Computed values

amorphous In-Ga-Zn-O (In:Ga:Zn = 2:1:1), In atom (bonded to 4 O; to 5 O without the defect; 2.12 Å from the defect) at an O vacancy (charge 0; the missing O was bonded to 3 In and 1 Zn; nearest metals Zn at 1.5 Å, In at 2.1 Å, In at 2.1 Å, In at 2.6 Å and In at 3.5 Å) / DFT (r2SCAN) (remark: such values missed their lab check, which had only other elements; a learned potential made the glass; it may ionize in a larger cell) / ¹¹⁵In NQCC (C_Q): 240 MHz / asymmetry parameter of the nuclear quadrupole interaction: 0.48
one P atom on free-standing monolayer h-BN, six-atom hole of one ring / HSE06-D3(BJ) on r²SCAN+rVV10 geometries (remark: barely checked against measurements) / energy released on binding the free atom at its most stable site: 5.62 eV / energy relative to an adatom on the pristine sheet, at its deepest site: -5.45 eV
gas-phase protolysis Pt(MeCp)(CH3)3 + CH3SH → Pt(CH3S)(MeCp)(CH3)2 + CH4 / transition-state theory with Eckart tunneling on ωB97M-V//ωB97X-D3(BJ) (remark: this method missed its lab check on rates) / log10(k_∞/k_coll) at 100 °C: -25.3 / log10(k_∞/k_coll) at 200 °C: -21.2 / log10(k_∞/k_coll) at 300 °C: -18.4 / log10(k_∞/k_coll) at 400 °C: -16.5
amorphous In-Ga oxide (In:Ga = 1:2), O atom (of a hydroxyl; neighbours Ga at 2.00 Å (which has 5 O), In at 2.19 Å (5 O), In at 2.40 Å (6 O); H at 0.986 Å; 0.99 Å from the defect) at interstitial H (charge +1; as a hydroxyl; nearest metals Ga at 2.5 Å, In at 2.6 Å, Ga at 2.6 Å, In at 2.7 Å and In at 2.9 Å) / DFT (r2SCAN) (remark: such values missed their lab check; a learned potential made the glass) / NQCC C_Q for ¹⁷O: -4.54 MHz / asymmetry parameter of the nuclear quadrupole interaction: 0.84
α-cristobalite SiO2(101) surface with 4.9 single silanol groups per nm², Cu atom (in C5HCuF6O2; bonded to 2 O, and to O of the surface) of the adsorbed product of the step O-H* + Cu(hfac)2 → O-Cu(hfac)* + Hhfac, adsorbed at a surface density of 0.61 × 10¹⁴ per cm² / PBEsol ΔSCF on r²SCAN+rVV10 geometries (remark: not checked against measurements; the product may have lower forms; less sure, as electrons probably drifted into a level that the hole pulls down; about the mean of a spin-split line; functionals disagree widely; less sure for a transition metal in a compound) / core-level Cu 2p3/2 binding-energy shift (relative to Cu bonded to 2 O and 2 C in gaseous Cu(hfac)(vtms)): -0.32 eV
Ta [Im-3m, no. 229], kink in a ledge lying along [1-11] on the (110) surface plane, for the tantalum atom having 9 neighbors in a 3.41 Å radius, on the unreconstructed high-index (17 14 -5) face with one kink every 12.3 Å and 9.6 Å wide terraces / DFT (PBEsol) / z − z_bulk (z along the outward normal of the vicinal surface): -0.16 Å / mean signed deviation of bond lengths from their bulk values: -2.2 % / centroid of the occupied d-projected DOS with respect to E_F: -1.57 eV
C [Fd-3m, no. 227], substitutional Al on the C site at the 90° Shockley partial dislocation, Burgers vector 1/6⟨112⟩, line along ⟨110⟩, glide plane (111), core structure: glide set, with the double-period reconstruction, one defect per 10.1 Å of line / DFT (r2SCAN) / nearest-neighbour distance of Al in the bulk, charge state -1: 1.77 Å / net charge on the aluminum atom from Löwdin population analysis, for the bulk defect with total charge -1: 1.05 e
Si-I, indium-platinum pair (In_{Si}–Pt_{Si}), net magnetization 0 μB (q = +1), 1 μB (q = 0) / HISS (remark: such values missed their lab check) / E(q = +1, R_eq of q = 0) − E(q = +1, R_eq of q = +1): 0.17 eV / HR factor, q = +1, starting at the q = 0 geometry: 14 / effective harmonic phonon energy of the q = +1 potential energy curve in the +1/0 configuration coordinate diagram: 12 meV / E(q = 0, R_eq of q = +1) − E(q = 0, R_eq of q = 0): 0.18 eV / HR factor, q = 0, starting at the q = +1 geometry: 15 / effective harmonic phonon energy of the q = 0 potential energy curve in the +1/0 configuration coordinate diagram: 12 meV
amorphous In-Ga-Zn-O (In:Ga:Zn = 5:1:6), Ga atom (bonded to 4 O; 3.55 Å from the defect) at an O vacancy with one H 2.6 Å away (charge -1; as H on metal; the missing O was bonded to 2 In and 2 Zn; the metals nearest to the vacant site are In at 1.6 Å, In at 1.9 Å, Zn at 2.6 Å, Zn at 2.7 Å and Zn at 2.9 Å) / LAK on r²SCAN geometries (remark: such values missed their lab check; a learned potential made the glass; it may ionize in a larger cell; metals trap two of the electrons, and in HSE06 such forms are almost never as stable as charge +1) / quadrupole interaction constant C_Q of the ⁷¹Ga nucleus: -11.7 MHz
aqueous-phase scission of the silicon–oxygen bond in SiF3-OSi(OH)3 (a molecular model for SiO2) by H3PO4, no further explicit waters, etchant at 1 mol/L, associative path / ωB97M-V/C-PCM//B3LYP-D4 (remark: this method missed its lab check; in ωB97M-V/SMD it lies below a neighboring minimum, so is no barrier from that side) / Gibbs energy ΔG of transition state 2 (transfer of hydrogen) relative to the infinitely separated reactants at 25 °C: 44.1 kJ/mol
Hf [P6_3/mmc, no. 194], solute Ag atoms / RPBE on r²SCAN geometries (remark: the same calculation in r2SCAN missed its lab check on differences between solutes) / equilibrium activation energy for diffusion by the vacancy mechanism, relative to its most stable site: 3.04 eV
slab of hexagonal wurtzite Zn0.67Mg0.33O(0001) in contact on both sides with the B-terminated surface of short-circuited TiB2(0001) electrodes, TiB2 of AlB2 structure type constrained to the film's in-plane cell, ordered alloy 8 cationic layers thick with minority cations along zigzag chains, one domain, sharp interfaces / PBEsol on r²SCAN+rVV10 geometries (remark: not checked against measurements; the electrode is strained by up to 7.3%; an electrode reconstructed; carriers spilled into the film in r2SCAN+rVV10, so barriers and fields reflect a pinned band edge, not the interface) / out-of-plane electric field in the film (negative when opposite to the polarization): 11.3 MV/cm
the reaction Al(N(CH3)2)2Cl* → Al(N(CH3)2)Cl* + N(CH3)2* on Al/Cu-terminated η2-CuAl(001) (axes b < c < a) / harmonic transition-state theory on RPBE//rev-vdW-DF2 (remark: the barrier may be too low, as DFT didn't follow the whole path) / log10(k_f/s⁻¹) at 200 °C: 4.0 / log10(k_f/s⁻¹) at 300 °C: 5.7 / log10(k_f/s⁻¹) at 400 °C: 6.9 / log10 of the reverse rate constant in s⁻¹ at 300 °C, per site at unit coverages: 6.4 / log10 γ at 300 °C, γ = reaction probability per gas-surface collision: -1.1
intermediate of the gas-phase reaction Ru(EtCp)(dmpd) + Si(NH2)4 → Ru(dmpd)(NH2) + Si(NH2)3(cyclo[C(CH2CH3)CHCHCHCH]), singlet, with both the old and the new bonds; second reactant: a molecular model of an amino group; surface modeled: silicon nitride; dmpd: 2,4-dimethylpentadienyl / ωB97X-D3(BJ) / Ru–C distance (bond broken in the reaction): 2.21 Å / Mayer bond order of the Ru–C bond broken in the reaction: 1.15 / Si–N distance (bond broken in the reaction): 1.95 Å / Mayer bond order of the Si–N bond broken in the reaction: 0.77 / Ru–N distance (bond formed in the reaction): 2.09 Å / Mayer bond order of the Ru–N bond formed in the reaction: 0.56
hydroxylated (001) face of anatase-phase TiO2 bearing 4.7 terminal OH groups per square nanometer, F atom (in F3Ti; bonded to Ti; one of 3 alike) of the adsorbed product of the step O-H* + TiF4 → O-TiF3* + HF, adsorbed at a surface density of 0.78 × 10¹⁴ per cm² / HSE06 ΔSCF on r²SCAN+rVV10 geometries (remark: its lab check passed, but had no case like this; the real surface's full reconstruction is left out; the product may have lower forms) / F 1s binding energy (referenced to the vacuum level of the adsorbate-free surface, calibrated to one measured line): 690.06 eV
perovskite cell of 4 SrTiO3 units with co-substitution of 1 Sr by Na and 1 O by F, zero-stress geometry with Cm symmetry, lowest-energy atomic arrangement found, axes chosen so that a_pc ≤ b_pc ≤ c_pc / DFT (LDA) (remark: the same calculation in r2SCAN+rVV10 missed its lab check; the cell is polar, so this may be a frozen ferroelectric's response; omits the quantum motion that keeps real SrTiO3 non-polar) / soft-mode fraction of the ionic dielectric constant along a: 0.14
3C-SiC [F-43m], Er on Si's site, neutral, 1 unpaired electron, 1e20 defects/cm³ / r²SCAN + T-matrix and Boltzmann transport (remark: this method missed its lab check; leaves out scattering by the defect's spin or reorientation) / average mass-only phonon-defect scattering rate at 2 THz: 2.4 ns⁻¹ / average mass-only phonon-defect scattering rate at 3 THz: 26 ns⁻¹ / average mass-only phonon-defect scattering rate at 4 THz: 380 ns⁻¹ / average mass-only phonon-defect scattering rate at 6 THz: 160 ns⁻¹ / average mass-only phonon-defect scattering rate at 8 THz: 68 ns⁻¹ / average mass-only phonon-defect scattering rate at 12 THz: 62 ns⁻¹
single Rh atom adsorbed on Pt(111) / transition-state theory on PBEsol with r²SCAN+rVV10's prefactor (remark: the same calculation in r2SCAN+rVV10 missed its lab check on barriers) / single-path hopping rate in the most favorable direction at 25 °C: 1.2e+08 s⁻¹ / single-path hopping rate in the most favorable direction at 100 °C: 8.1e+08 s⁻¹ / single-path hopping rate in the most favorable direction at 250 °C: 7.3e+09 s⁻¹ / single-path hopping rate in the most favorable direction at 400 °C: 2.5e+10 s⁻¹
V_O near the interface of amorphous SiO2 deposited on monolayer MoS2, within a-SiO2, 4.1 Å beyond interface 1, first shell of 2 Si / HSE06+D3(BJ) (remark: one site in one model; a metastable level; includes a wider rearrangement of the stack; this method missed its lab check; includes rebonding) / 1D configuration coordinate offset ΔQ, charge states +2/+1: 11.9 amu^½ Å
amorphous In-Ga-Zn oxide (In:Ga:Zn = 3:2:1), Ga atom (bonded to 5 O; 2.92 Å from the defect) at interstitial H (charge -1; as H on metal; nearest metals In at 1.8 Å, In at 1.9 Å, Ga at 2.9 Å, Ga at 3.0 Å and Ga at 3.1 Å) / LAK on r²SCAN geometries (remark: such values missed their lab check; a learned potential made the glass; usually not the lowest form at this charge; includes a lasting rearrangement of the glass) / quadrupole interaction constant C_Q of the ⁷¹Ga nucleus: -8.1 MHz
insertion reaction Al(CH3)2Cl + SiHCl → Al(SiHCl2)(CH3)2 in the gas phase / ωB97X-D3(BJ) / net atomic charge of Al in the product from Hirshfeld population analysis: 0.51 e / net atomic charge of Si in the product from Hirshfeld population analysis: 0.18 e
Si–Si bond breaking by F⁻ attack on Si(SiH3)F2-SiH3 in water (cluster model for Si), microsolvated by 2 extra waters, 1 mol/L etchant, associative route / ωB97M-V/C-PCM//B3LYP-D4 (remark: this method missed its lab check) / ΔG of the reactant complex vs. separated reactants (25 °C): 16.3 kJ/mol / relative Gibbs energy of TS1 (Si-F formation, 25 °C, separated reactants taken as zero): 23.5 kJ/mol / Gibbs free energy of the first intermediate (adduct) relative to the separated reactants at 25 °C: -29.8 kJ/mol / Gibbs energy of the second transition state relative to the separated reactants (Si-O forms and Si-Si breaks, 25 °C): 23.4 kJ/mol / Gibbs free energy change at 25 °C from the separated reactants to the second intermediate, with the bond broken and a new group bonded to the central atom: 19.2 kJ/mol / Gibbs free energy of TS3 (2 H transfers) relative to the separated reactants at 25 °C: 19.4 kJ/mol
ZrO2, tetragonal, S.G. P42/nmc, 12.5% of cation sites occupied by Ti, Zr28Ti4O64 SQS supercell, one configuration, matched to the polar phase's (111) plane at 0% biaxial strain, own lowest-energy orientation / r²SCAN+rVV10 (remark: this method missed its lab check) / ΔE relative to the polar Pca2_1 film: 7.7 meV per formula unit
bare Pd(111), C atom (bonded to 3 C, and to Pd of the surface) of intact adsorbed Ru(EtCp)2, coverage 0.95 per nm² / r²SCAN ΔSCF on r²SCAN+rVV10 geometries (remark: not checked against measurements; partly dissociated, with a bond stretched by over 18%) / core-level C 1s binding-energy shift (relative to C bonded to 3 C and Ru in gaseous Ru(EtCp)2, after adding the adsorbate-free surface's work function): -0.67 eV / initial-state part of the C 1s shift (relative to C bonded to 3 C and Ru in gaseous Ru(EtCp)2, after adding the adsorbate-free surface's work function): 1.98 eV / final-state (screening) part of the C 1s shift (relative to C bonded to 3 C and Ru in gaseous Ru(EtCp)2, after adding the adsorbate-free surface's work function): -2.65 eV
reaction H2* → 2 H* on Si-terminated MnP-type RhSi(011) (axes b < a < c) precovered with 12.6 Si per nm², simulation cell of 1.58 nm² in the surface plane / RPBE//rev-vdW-DF2 (remark: the search may have missed a lower arrangement of the layer) / activation barrier relative to the adsorbed reactant: 0.72 eV / reverse reaction barrier with respect to separately adsorbed products: 1.32 eV / apparent activation energy relative to the gas-phase reactant: 0.74 eV / change in transition-state energy from the clean surface, with both energies relative to the gas: 0.34 eV
an adlayer of N(CH3)3 on Al/Ru-terminated RuAl(110), 1.01 nm² cell / rev-vdW-DF2 / work function for an areal density of 1.0 adsorbates per nm²: 3.94 eV / mean Bader partial charge summed over each adsorbate, at 1.0 adsorbates per square nanometer: 0.04 e / work function for an areal density of 2.0 adsorbates per nm²: 3.31 eV / mean Bader partial charge summed over each adsorbate, at 2.0 adsorbates per square nanometer: 0.01 e
gas-phase protolysis Ru(Me-amd)2(CO)2 + CH3OH → Ru(Me-amd)(CH3O)(CO)2 + HMe-amd, HMe-amd: N,N'-dimethylacetamidine, Me-amd: N,N'-dimethylacetamidinate / r²SCAN-D4//ωB97X-D3(BJ) (remark: the same calculation in ωB97M-V missed its lab check on activation energies; the saddle lies below the separated products) / activation enthalpy ΔH‡ at 298 K for the singlet pathway from isolated reactants: 17.4 kJ/mol
the reaction CH3OH* → CH3O* + H* on Si/Ti-terminated Ti5Si3(0001) / harmonic transition-state theory on r²SCAN+rVV10//rev-vdW-DF2 (remark: the same calculation in rev-vdW-DF2 missed its lab check on barriers; run without spin, with rev-vdW-DF2's change with spin added; the program warned about an electronic state; the saddle is mainly another motion than the bond's breaking) / log10(k_f/s⁻¹) at 200 °C: 11.1 / log10(k_f/s⁻¹) at 300 °C: 11.3 / log10(k_f/s⁻¹) at 400 °C: 11.5 / log10 of the reverse rate constant in s⁻¹ at 300 °C, per site at unit coverages: -15.2 / log10 γ at 300 °C, γ = reaction probability per gas-surface collision: 0.0
HfSiO4 [I4_1/amd, no. 141], aluminum-nitrogen pair (Al_{Si}–N_{O}), charge +1, spin 1/2, about C1 symmetry, nucleus: O with 1 Si at 1.63 Å and 2 Hf at 2.16 to 2.29 Å, 2.65 Å from the atom with the most spin / DD-PBE0 on HSE06 geometries (remark: this charge is never the stable one) / ¹⁷O Fermi contact term: -4.15 MHz / axial component of the ¹⁷O hyperfine tensor, (A∥ − A_iso)/2: -2.50 MHz / eQV_zz/h at the ¹⁷O nucleus: 3.24 MHz / Voronoi atomic spin population ρ: 0.013 electrons
Cd-doped BaTiO3 perovskite (1 Cd replacing Ba per 8 f.u.), stress-free, space group Cm, pseudocubic axes a ≤ b ≤ c / r²SCAN+rVV10 (remark: this method missed its lab check; functionals give different space groups; the cell is polar, so this may be a frozen ferroelectric's response) / soft-mode frequency along the a axis: 53 1/cm / soft-mode frequency along the b axis: 53 1/cm / ω_soft (E ∥ c): 54 1/cm / soft-mode fraction of the ionic dielectric constant along a: 0.11 / fraction of the b-axis ionic permittivity due to the soft mode: 0.11 / fraction of the c-axis ionic permittivity due to the soft mode: 0.10
fcc Ni, sulfur at a substitutional site / RPBE (remark: this method missed its lab check) / change in defect formation energy at -1.5% volumetric strain under hydrostatic deformation: 37 meV / change in defect formation energy at +1.5% volumetric strain under hydrostatic deformation: -42 meV / formation energy relative to the unstrained crystal at -2% biaxial strain in the (111) plane, most stable orientation: 18 meV / formation energy relative to the unstrained crystal at +2% biaxial strain in the (111) plane, most stable orientation: -117 meV / strain-induced shift in formation energy for the lowest-energy defect orientation, uniaxial stress along [100], -1% strain: 0 meV / strain-induced shift in formation energy for the lowest-energy defect orientation, uniaxial stress along [100], +1% strain: -22 meV
amorphous In-Ga-Zn-O (In:Ga:Zn = 3:1:2), O atom (of a hydroxyl; neighbours Zn at 2.08 Å (which has 5 O), In at 2.16 Å (6 O); H at 0.976 Å; 0.98 Å from the defect) at interstitial H (charge +1; as a hydroxyl; nearest metals In at 2.4 Å, In at 2.4 Å, Ga at 2.4 Å, Zn at 2.6 Å and Zn at 3.2 Å), broadening = 1 eV, energy calibrated to expt. ZnO peak / r²SCAN with half a core hole (remark: such values missed their lab check; a learned potential made the glass) / O K-edge onset energy (σ = 0.25 Mb): 533.19 eV / normalized first moment of the O K-edge XAS spectrum over 528–548 eV: 539.74 eV / 1st peak energy in O K-XANES (of 2 peaks): 537.2 eV / O K-edge absorption peak energy (2nd of 2 peaks): 540.6 eV